Calculations on an O atom (bonded to 2 Ga and 1 Zn; to 2 Ga and 2 Zn without the defect; 3.36 Å from the defect) at interstitial H (charge +1; as a hydroxyl; nearest metals Ga at 2.4 Å, Ga at 2.7 Å, Zn at 2.7 Å, Ga at 2.8 Å and Ga at 3.2 Å) in am-InGaZnO₄ with HSE06 on r2SCAN geometries (remark: such values missed their lab check; a learned potential made the glass; includes a lasting rearrangement of the glass) yield a quadrupole coupling C_Q of ¹⁷O of -2.69 MHz.